DFT results

LAK + Boltzmann transport with a constant relaxation time gives Hf5NiSb3 (P63/mcm) (r2SCAN structure) (remark: the same calculation in r2SCAN missed its lab check on Hall coefficients for a constant mean free path; the mean Hall coefficient's sign depends on the scattering that is assumed; so anisotropic that a polycrystal's value can lie far from the mean) an ordinary weak-field Hall coefficient at 295 K (negative if electron-like) (field along a) of 1.14 ×10⁻¹⁰ m³/C, an ordinary weak-field Hall coefficient at 295 K (negative if electron-like) (field along c) of -13.0 ×10⁻¹⁰ m³/C and an ordinary weak-field Hall coefficient at 295 K (negative if electron-like) (averaged over directions) of -3.58 ×10⁻¹⁰ m³/C.

HSE06 + Boltzmann transport with a constant relaxation time predicts that RuLuGe (Pnma) (after r2SCAN structural relaxation, unit cell with b < a < c) (remark: the same calculation in r2SCAN missed its lab check on Hall coefficients for a constant mean free path; so anisotropic that a polycrystal's value can lie far from the mean) has an ordinary weak-field Hall coefficient at 295 K (negative if electron-like) (field along a) of 1.06 ×10⁻¹⁰ m³/C, an ordinary weak-field Hall coefficient at 295 K (negative if electron-like) (field along b) of 7.18 ×10⁻¹⁰ m³/C, an ordinary weak-field Hall coefficient at 295 K (negative if electron-like) (field along c) of 3.81 ×10⁻¹⁰ m³/C and an ordinary weak-field Hall coefficient at 295 K (negative if electron-like) (averaged over directions) of 4.02 ×10⁻¹⁰ m³/C.

PBEsol + Boltzmann transport with a constant relaxation time gives B2 NiAl (Pm-3m) (r2SCAN structure) (remark: the same calculation in r2SCAN missed its lab check on Hall coefficients for a constant mean free path) an ordinary weak-field Hall coefficient at 295 K (negative if electron-like) of 0.397 ×10⁻¹⁰ m³/C.

PBEsol + Boltzmann transport with a constant mean free path predicts that InHfCu2 (Fm-3m) (r2SCAN-optimized geometry) (remark: the same calculation in r2SCAN missed its lab check) has an ordinary weak-field Hall coefficient at 295 K (negative if electron-like) of -2.60 ×10⁻¹⁰ m³/C.

HSE06 + Boltzmann transport with a constant mean free path predicts that InCa2N (Cmcm) (r2SCAN-relaxed structure, a < c < b) (remark: the same calculation in r2SCAN missed its lab check; so anisotropic that a polycrystal's value can lie far from the mean; numerically unsure, as it hardly conducts in one direction) has an ordinary weak-field Hall coefficient at 295 K (negative if electron-like) (field along a) of 8.07 ×10⁻¹⁰ m³/C, an ordinary weak-field Hall coefficient at 295 K (negative if electron-like) (field along b) of 6.18 ×10⁻¹⁰ m³/C, an ordinary weak-field Hall coefficient at 295 K (negative if electron-like) (field along c) of 38.7 ×10⁻¹⁰ m³/C and an ordinary weak-field Hall coefficient at 295 K (negative if electron-like) (averaged over directions) of 17.7 ×10⁻¹⁰ m³/C.

r²SCAN + Boltzmann transport with a constant relaxation time gives Cu4Y3Ge4 (Immm) (r2SCAN-relaxed structure, a < b < c) (remark: this method missed its lab check on Hall coefficients for a constant mean free path; so anisotropic that a polycrystal's value can lie far from the mean) an ordinary weak-field Hall coefficient at 295 K (negative if electron-like) (field along a) of 4.88 ×10⁻¹⁰ m³/C, an ordinary weak-field Hall coefficient at 295 K (negative if electron-like) (field along b) of 1.09 ×10⁻¹⁰ m³/C, an ordinary weak-field Hall coefficient at 295 K (negative if electron-like) (field along c) of 9.10 ×10⁻¹⁰ m³/C and an ordinary weak-field Hall coefficient at 295 K (negative if electron-like) (averaged over directions) of 5.02 ×10⁻¹⁰ m³/C.

r²SCAN + Boltzmann transport with a constant relaxation time gives OsTiGe (Ima2) (r2SCAN cell and atomic positions, with b > a > c) (remark: this method missed its lab check on Hall coefficients for a constant mean free path; the mean Hall coefficient's sign depends on the scattering that is assumed; so anisotropic that a polycrystal's value can lie far from the mean) an ordinary weak-field Hall coefficient at 295 K (negative if electron-like) (field along a) of -9.06 ×10⁻¹⁰ m³/C, an ordinary weak-field Hall coefficient at 295 K (negative if electron-like) (field along b) of 5.74 ×10⁻¹⁰ m³/C, an ordinary weak-field Hall coefficient at 295 K (negative if electron-like) (field along c) of -2.92 ×10⁻¹⁰ m³/C and an ordinary weak-field Hall coefficient at 295 K (negative if electron-like) (averaged over directions) of -2.08 ×10⁻¹⁰ m³/C.

LAK + Boltzmann transport with a constant mean free path gives SrZn5 (P6/mmm) (r2SCAN structure) (remark: the same calculation in r2SCAN missed its lab check) an ordinary weak-field Hall coefficient at 295 K (negative if electron-like) (field along a) of 1.80 ×10⁻¹⁰ m³/C, an ordinary weak-field Hall coefficient at 295 K (negative if electron-like) (field along c) of 0.378 ×10⁻¹⁰ m³/C and an ordinary weak-field Hall coefficient at 295 K (negative if electron-like) (averaged over directions) of 1.33 ×10⁻¹⁰ m³/C.

r²SCAN + Boltzmann transport with a constant relaxation time predicts that CuHf4Si4 (C2/m) (structure optimized with r2SCAN, axes chosen so that a > c > b) (remark: this method missed its lab check on Hall coefficients for a constant mean free path) has an ordinary weak-field Hall coefficient at 295 K (negative if electron-like) (averaged over directions) of 8.13 ×10⁻¹⁰ m³/C.

r²SCAN + SOC + Boltzmann transport with a constant mean free path gives Sn2Y (Cmcm) (r2SCAN cell and atomic positions, with b > a > c) (remark: the same calculation in r2SCAN missed its lab check; the mean Hall coefficient's sign depends on the scattering that is assumed) an ordinary weak-field Hall coefficient at 295 K (negative if electron-like) (field along a) of 0.439 ×10⁻¹⁰ m³/C, an ordinary weak-field Hall coefficient at 295 K (negative if electron-like) (field along b) of 0.543 ×10⁻¹⁰ m³/C, an ordinary weak-field Hall coefficient at 295 K (negative if electron-like) (field along c) of 0.702 ×10⁻¹⁰ m³/C and an ordinary weak-field Hall coefficient at 295 K (negative if electron-like) (averaged over directions) of 0.561 ×10⁻¹⁰ m³/C.

LAK + Boltzmann transport with a constant mean free path gives InLa2Si2 (Pbam) (r2SCAN cell and atomic positions, with b > a > c) (remark: the same calculation in r2SCAN missed its lab check; a component's sign depends on the scattering that is assumed; so anisotropic that a polycrystal's value can lie far from the mean) an ordinary weak-field Hall coefficient at 295 K (negative if electron-like) (field along a) of 1.76 ×10⁻¹⁰ m³/C, an ordinary weak-field Hall coefficient at 295 K (negative if electron-like) (field along b) of 3.09 ×10⁻¹⁰ m³/C, an ordinary weak-field Hall coefficient at 295 K (negative if electron-like) (field along c) of 29.6 ×10⁻¹⁰ m³/C and an ordinary weak-field Hall coefficient at 295 K (negative if electron-like) (averaged over directions) of 11.5 ×10⁻¹⁰ m³/C.

HSE06 + Boltzmann transport with a constant mean free path predicts that ζ′-SnAu5 (r2SCAN-optimized geometry) (remark: the same calculation in r2SCAN missed its lab check; the mean Hall coefficient's sign depends on the scattering that is assumed) has an ordinary weak-field Hall coefficient at 295 K (negative if electron-like) (field along a) of 0.670 ×10⁻¹⁰ m³/C, an ordinary weak-field Hall coefficient at 295 K (negative if electron-like) (field along c) of 0.082 ×10⁻¹⁰ m³/C and an ordinary weak-field Hall coefficient at 295 K (negative if electron-like) (averaged over directions) of 0.474 ×10⁻¹⁰ m³/C.

LAK + Boltzmann transport with a constant mean free path gives AlB2-type titanium diboride (P6/mmm) (r2SCAN-optimized geometry) (remark: the same calculation in r2SCAN missed its lab check) an ordinary weak-field Hall coefficient at 295 K (negative if electron-like) (field along a) of -20.8 ×10⁻¹⁰ m³/C, an ordinary weak-field Hall coefficient at 295 K (negative if electron-like) (field along c) of -13.6 ×10⁻¹⁰ m³/C and an ordinary weak-field Hall coefficient at 295 K (negative if electron-like) (averaged over directions) of -18.4 ×10⁻¹⁰ m³/C.

r²SCAN + Boltzmann transport with a constant mean free path predicts that AlY2Ge3 (Pnma) (after r2SCAN structural relaxation, unit cell with b < a < c) (remark: this method missed its lab check; a component's sign depends on the scattering that is assumed; the bands' parts of the mean Hall coefficient nearly cancel, so unequal scattering could change even its sign; so anisotropic that a polycrystal's value can lie far from the mean) has an ordinary weak-field Hall coefficient at 295 K (negative if electron-like) (field along a) of -7.39 ×10⁻¹⁰ m³/C, an ordinary weak-field Hall coefficient at 295 K (negative if electron-like) (field along b) of -0.081 ×10⁻¹⁰ m³/C, an ordinary weak-field Hall coefficient at 295 K (negative if electron-like) (field along c) of 6.46 ×10⁻¹⁰ m³/C and an ordinary weak-field Hall coefficient at 295 K (negative if electron-like) (averaged over directions) of -0.340 ×10⁻¹⁰ m³/C.

HSE06 + Boltzmann transport with a constant mean free path gives CdPd5As (P4/mmm) (r2SCAN-optimized geometry) (remark: the same calculation in r2SCAN missed its lab check; a component's sign depends on the scattering that is assumed) an ordinary weak-field Hall coefficient at 295 K (negative if electron-like) (field along a) of 3.65 ×10⁻¹⁰ m³/C, an ordinary weak-field Hall coefficient at 295 K (negative if electron-like) (field along c) of 0.389 ×10⁻¹⁰ m³/C and an ordinary weak-field Hall coefficient at 295 K (negative if electron-like) (averaged over directions) of 2.56 ×10⁻¹⁰ m³/C.

LAK + Boltzmann transport with a constant mean free path gives Fe2P-type dinickel phosphide (r2SCAN-optimized geometry) (remark: the same calculation in r2SCAN missed its lab check; a component's sign depends on the scattering that is assumed) an ordinary weak-field Hall coefficient at 295 K (negative if electron-like) (field along a) of 1.85 ×10⁻¹⁰ m³/C, an ordinary weak-field Hall coefficient at 295 K (negative if electron-like) (field along c) of 2.09 ×10⁻¹⁰ m³/C and an ordinary weak-field Hall coefficient at 295 K (negative if electron-like) (averaged over directions) of 1.93 ×10⁻¹⁰ m³/C.

LAK + Boltzmann transport with a constant relaxation time predicts that Al2Ba (Fd-3m) (r2SCAN-optimized geometry) (remark: the same calculation in r2SCAN missed its lab check on Hall coefficients for a constant mean free path; the mean Hall coefficient's sign depends on the scattering that is assumed) has an ordinary weak-field Hall coefficient at 295 K (negative if electron-like) of -0.265 ×10⁻¹⁰ m³/C.

HSE06 + Boltzmann transport with a constant relaxation time gives strontium triarsenide (SrAs3) (C2/m) (r2SCAN-optimized geometry, lattice parameters a > b > c) (remark: the same calculation in r2SCAN missed its lab check on Hall coefficients for a constant mean free path; without dispersion, so weakly bound layers or chains may lie too far apart; its Fermi surface is small, so slight doping could change this greatly; this method found a gap on its coarse mesh, which may be false; the mean Hall coefficient's sign depends on the scattering that is assumed; so anisotropic that a polycrystal's value can lie far from the mean) an ordinary weak-field Hall coefficient at 295 K (negative if electron-like) (averaged over directions) of -2860 ×10⁻¹⁰ m³/C.

r²SCAN + Boltzmann transport with a constant relaxation time predicts that D024 TiPt3 (P63/mmc) (r2SCAN structure) (remark: this method missed its lab check on Hall coefficients for a constant mean free path) has an ordinary weak-field Hall coefficient at 295 K (negative if electron-like) (field along a) of 79.0 ×10⁻¹⁰ m³/C, an ordinary weak-field Hall coefficient at 295 K (negative if electron-like) (field along c) of 165 ×10⁻¹⁰ m³/C and an ordinary weak-field Hall coefficient at 295 K (negative if electron-like) (averaged over directions) of 108 ×10⁻¹⁰ m³/C.

r²SCAN + Boltzmann transport with a constant mean free path gives milotaite (PdSbSe) (r2SCAN-optimized geometry) (remark: this method missed its lab check; the mean Hall coefficient's sign depends on the scattering that is assumed) an ordinary weak-field Hall coefficient at 295 K (negative if electron-like) of 4.97 ×10⁻¹⁰ m³/C.

r²SCAN + Boltzmann transport with a constant relaxation time predicts that Tl11Cd2Cs5 (Amm2) (r2SCAN-relaxed structure, a < c < b) (remark: this method missed its lab check on Hall coefficients for a constant mean free path; so anisotropic that a polycrystal's value can lie far from the mean) has an ordinary weak-field Hall coefficient at 295 K (negative if electron-like) (field along a) of 145 ×10⁻¹⁰ m³/C, an ordinary weak-field Hall coefficient at 295 K (negative if electron-like) (field along b) of 33.2 ×10⁻¹⁰ m³/C, an ordinary weak-field Hall coefficient at 295 K (negative if electron-like) (field along c) of 29.5 ×10⁻¹⁰ m³/C and an ordinary weak-field Hall coefficient at 295 K (negative if electron-like) (averaged over directions) of 69.1 ×10⁻¹⁰ m³/C.

LAK + Boltzmann transport with a constant relaxation time predicts that Pb3Zr5Te (P6_3/mcm) (r2SCAN-optimized geometry) (remark: the same calculation in r2SCAN missed its lab check on Hall coefficients for a constant mean free path) has an ordinary weak-field Hall coefficient at 295 K (negative if electron-like) (field along a) of 30.7 ×10⁻¹⁰ m³/C, an ordinary weak-field Hall coefficient at 295 K (negative if electron-like) (field along c) of -20.2 ×10⁻¹⁰ m³/C and an ordinary weak-field Hall coefficient at 295 K (negative if electron-like) (averaged over directions) of 13.7 ×10⁻¹⁰ m³/C.

PBEsol + Boltzmann transport with a constant relaxation time predicts that AlTiAu2 (Fm-3m) (r2SCAN-optimized geometry) (remark: the same calculation in r2SCAN missed its lab check on Hall coefficients for a constant mean free path; the lattice has imaginary phonons at 295 K in one or more functionals) has an ordinary weak-field Hall coefficient at 295 K (negative if electron-like) of -3.81 ×10⁻¹⁰ m³/C.

HSE06 + Boltzmann transport with a constant relaxation time predicts that cubic Laves phase Ir2Y (r2SCAN-optimized geometry) (remark: the same calculation in r2SCAN missed its lab check on Hall coefficients for a constant mean free path; the mean Hall coefficient's sign depends on the scattering that is assumed) has an ordinary weak-field Hall coefficient at 295 K (negative if electron-like) of -2.12 ×10⁻¹⁰ m³/C.

HSE06 + Boltzmann transport with a constant relaxation time predicts that Mo3Ni2N (P4132) (r2SCAN structure) (remark: the same calculation in r2SCAN missed its lab check on Hall coefficients for a constant mean free path; may not be converged) has an ordinary weak-field Hall coefficient at 295 K (negative if electron-like) of 1.02 ×10⁻¹⁰ m³/C.

r²SCAN + SOC + Boltzmann transport with a constant mean free path gives B82-AlZr2 (r2SCAN-optimized geometry) (remark: the same calculation in r2SCAN missed its lab check; a component's sign depends on the scattering that is assumed) an ordinary weak-field Hall coefficient at 295 K (negative if electron-like) (field along a) of -0.157 ×10⁻¹⁰ m³/C, an ordinary weak-field Hall coefficient at 295 K (negative if electron-like) (field along c) of 3.62 ×10⁻¹⁰ m³/C and an ordinary weak-field Hall coefficient at 295 K (negative if electron-like) (averaged over directions) of 1.10 ×10⁻¹⁰ m³/C.

HSE06 + Boltzmann transport with a constant relaxation time predicts that Pd3S (Cmcm) (structure optimized with r2SCAN, axes chosen so that a > c > b) (remark: the same calculation in r2SCAN missed its lab check on Hall coefficients for a constant mean free path; the mean Hall coefficient's sign depends on the scattering that is assumed; so anisotropic that a polycrystal's value can lie far from the mean) has an ordinary weak-field Hall coefficient at 295 K (negative if electron-like) (field along a) of -13.8 ×10⁻¹⁰ m³/C, an ordinary weak-field Hall coefficient at 295 K (negative if electron-like) (field along b) of -2.01 ×10⁻¹⁰ m³/C, an ordinary weak-field Hall coefficient at 295 K (negative if electron-like) (field along c) of 2.33 ×10⁻¹⁰ m³/C and an ordinary weak-field Hall coefficient at 295 K (negative if electron-like) (averaged over directions) of -4.48 ×10⁻¹⁰ m³/C.

HSE06 + Boltzmann transport with a constant mean free path gives ScNiGe (Pnma) (r2SCAN structure, axes b < a < c) (remark: the same calculation in r2SCAN missed its lab check; so anisotropic that a polycrystal's value can lie far from the mean) an ordinary weak-field Hall coefficient at 295 K (negative if electron-like) (field along a) of 3.62 ×10⁻¹⁰ m³/C, an ordinary weak-field Hall coefficient at 295 K (negative if electron-like) (field along b) of 2.68 ×10⁻¹⁰ m³/C, an ordinary weak-field Hall coefficient at 295 K (negative if electron-like) (field along c) of 1.72 ×10⁻¹⁰ m³/C and an ordinary weak-field Hall coefficient at 295 K (negative if electron-like) (averaged over directions) of 2.67 ×10⁻¹⁰ m³/C.

LAK + Boltzmann transport with a constant mean free path predicts that YCu2Ge2 (I4/mmm) (r2SCAN structure) (remark: the same calculation in r2SCAN missed its lab check) has an ordinary weak-field Hall coefficient at 295 K (negative if electron-like) (field along a) of 4.23 ×10⁻¹⁰ m³/C, an ordinary weak-field Hall coefficient at 295 K (negative if electron-like) (field along c) of 1.35 ×10⁻¹⁰ m³/C and an ordinary weak-field Hall coefficient at 295 K (negative if electron-like) (averaged over directions) of 3.27 ×10⁻¹⁰ m³/C.

HSE06 + Boltzmann transport with a constant mean free path predicts that RhScSi (Pnma) (after r2SCAN structural relaxation, unit cell with b < a < c) (remark: the same calculation in r2SCAN missed its lab check; the mean Hall coefficient's sign depends on the scattering that is assumed) has an ordinary weak-field Hall coefficient at 295 K (negative if electron-like) (field along a) of 1.69 ×10⁻¹⁰ m³/C, an ordinary weak-field Hall coefficient at 295 K (negative if electron-like) (field along b) of -1.78 ×10⁻¹⁰ m³/C, an ordinary weak-field Hall coefficient at 295 K (negative if electron-like) (field along c) of -8.60 ×10⁻¹⁰ m³/C and an ordinary weak-field Hall coefficient at 295 K (negative if electron-like) (averaged over directions) of -2.89 ×10⁻¹⁰ m³/C.

PBEsol + Boltzmann transport with electron-phonon scattering predicts that NiSc (Pm-3m) (remark: the same calculation in r2SCAN missed its lab check on Hall coefficients for a constant mean free path) has an ordinary weak-field Hall coefficient at 295 K (negative if electron-like) of -0.348 ×10⁻¹⁰ m³/C and a phonon-limited Hall mobility at 295 K of 4.3 cm²/(V s).

r²SCAN + SOC + Boltzmann transport with a constant relaxation time gives Al2Pt3Sr (P6/mmm) (r2SCAN-optimized geometry) (remark: the same calculation in r2SCAN missed its lab check on Hall coefficients for a constant mean free path; so anisotropic that a polycrystal's value can lie far from the mean) an ordinary weak-field Hall coefficient at 295 K (negative if electron-like) (field along a) of -0.320 ×10⁻¹⁰ m³/C, an ordinary weak-field Hall coefficient at 295 K (negative if electron-like) (field along c) of -4.08 ×10⁻¹⁰ m³/C and an ordinary weak-field Hall coefficient at 295 K (negative if electron-like) (averaged over directions) of -1.57 ×10⁻¹⁰ m³/C.